With r2SCAN+rVV10, we obtain for Tl$_{2}$ThPo$_{3}$ (No. 12) a ΔE$_{f}$ of -0.7 eV atom⁻¹.
With r²SCAN, we obtain for the iron palladium phosphide Fe$_{3}$PdP$_{2}$ (No. 26) an electronic density of states at the Fermi level N(E$_{F}$) of 0.25 per eV per atom.
With r²SCAN, we obtain for LaCu5Al7 (Imm2) a bulk resistivity times mean free path along the axis where the product is largest of 21.6 ×10⁻¹⁶ Ω m².
With r²SCAN, we obtain for V2Ru3Pt3 (Pmmm) a CIELAB lightness L* of 87, an a* value of -1, a CIELAB yellow-blue coordinate b* of -1 and a chroma (C*$_{ab}$) of 2.
With r2SCAN+U, we obtain for the uranium vanadium oxide UV$_{2}$O$_{6}$ (No. 162) a first-neighbor distance r(V–O) of 1.99 Å and a first-neighbor distance r(U–O) of 2.13 Å.
Calculations on Ca$_{2}$RhPd$_{3}$Sn$_{4}$ intermetallic (No. 115) with r²SCAN yield an ε″ (interband, 3 eV) of 5.6 and an ε″ (interband, 5 eV) of 6.6.
Calculations on SrZrRh$_{2}$ intermetallic (No. 123) with r²SCAN yield an average volume of strontium atoms by Bader partitioning of 18.0 Å^3, an average volume of zirconium atoms by Bader partitioning of 13.2 Å^3 and an average volume of rhodium atoms by Bader partitioning of 25.0 Å^3.
With r²SCAN, we obtain for YRhIn intermetallic (No. 62) a volume-normalised absorption cross-section of a small spherical particle in water over 400–700 nm of 15 μm²/μm³ and a volume-normalised absorption cross-section of a small spherical particle in water over 700–1350 nm of 5.5 μm²/μm³.
With r²SCAN, we obtain for ordered TiGe$_{0.5}$Si$_{0.5}$ (No. 11) an average Bader charge of Ti of 1.26 e, an average Bader charge of Ge of -1.20 e and an average Bader charge of Si of -1.31 e.
Calculations on the strontium calcium tin nitride SrCa$_{2}$SnN (No. 123) with r2SCAN+rVV10 yield an ε″ (interband, 3 eV) of 5.5 and an ε″ (interband, 5 eV) of 5.4.
Calculations on Sr$_{2}$NiGa intermetallic (No. 160) with r2SCAN+rVV10 yield an abs(C$_{Q}$) for Ga of 29.5 MHz and a maximum gallium nuclear quadrupole resonance (NQR) frequency of 14.7 MHz.
With r²SCAN, we obtain for ScIr4Sn6 (I-42m) a C$_{11}$ of 236 GPa, a C$_{12}$ of 88.6 GPa, a C$_{13}$ of 92.3 GPa, a C$_{33}$ of 245 GPa, a C$_{44}$ of 61.5 GPa and a C$_{66}$ of 37.1 GPa.
Calculations on Ru4CuGa5 (P4/mmm) with r²SCAN yield an ε″ (interband, 0.5 eV) of 82, an ε″ (interband, 0.75 eV) of 26, an ε″ (interband, 1 eV) of 16, an ε″ (interband, 1.25 eV) of 13, an ε″ (interband, 1.5 eV) of 9.1 and an ε″ (interband, 2 eV) of 11.
With r2SCAN+rVV10 shifted to the HSE06 gap, we obtain for C$_{14}$H$_{15}$NO$_{4}$ (No. 2) an index of refraction at 50° to the a-axis for a wavelength of 589 nm of 1.54, an index of refraction at 41° to the a-axis for a wavelength of 589 nm of 1.97 and a n (λ = 589 nm, E at 14° to c) of 2.03.
Calculations on La$_{8}$NiAu$_{2}$ intermetallic (No. 12) with r²SCAN yield a width of the hyperbolic frequency range of 0.00 eV and an avg. Im ε$_{inter}$ for λ from 800 to 2500 nm of 54.
Calculations on ThPdAl (P-62m) with r²SCAN yield an abs(C$_{Q}$) for Al of 2.79 MHz and a maximum aluminum nuclear quadrupole resonance (NQR) frequency of 0.764 MHz.
With r²SCAN, we obtain for the magnesium zinc germanide MgZnGe (No. 62) an electronic density of states at the Fermi level N(E$_{F}$) of 0.19 per eV per atom.
Calculations on Sr2Ta2O7 (C2/m) with r²SCAN yield a C$_{46}$ of 12.2 GPa.
With r²SCAN, we obtain for the strontium actinium gallium oxide Sr$_{2}$AcGaO$_{5}$ (No. 140) an E$_{g}$ (r2SCAN, no SOC) of 4.01 eV.
With r2SCAN+rVV10, we obtain for the rubidium cadmium bromide Rb$_{3}$Cd$_{2}$Br$_{7}$ (No. 139) a first-neighbor distance r(Cd–Br) of 2.69 Å and a first-neighbor distance r(Rb–Br) of 3.37 Å.
Calculations on Cs$_{5}$S$_{2}$F (No. 15) with r2SCAN+rVV10 yield a rigidity modulus of 6.7 GPa, a Young's modulus (Y) of 17.7 GPa, a Poisson's ratio of 0.33, a density of 4.24 g/cm^3, a bulk modulus of 15.3 GPa and a universal anisotropic index of 2.0.
With r2SCAN+rVV10, we obtain for the rubidium promethium neptunium sulfide Rb$_{2}$Pm$_{2}$NpS$_{6}$ (No. 12) an average Bader charge of Rb of 0.82 e, an average Bader charge of Pm of 1.95 e, an average Bader charge of Np of 2.06 e and an average Bader charge of S of -1.27 e.
Calculations on RuPtAl2 (P4/mmm) with r²SCAN yield an ε″ (interband, 3 eV) of 13 and an ε″ (interband, 5 eV) of 7.3.
With r²SCAN, we obtain for V$_{3}$Mn$_{4}$Ga intermetallic (No. 47) a saturation magnetisation μ_0M_s of 0.45 T and a degree of spin polarisation at the Fermi energy of 29 %.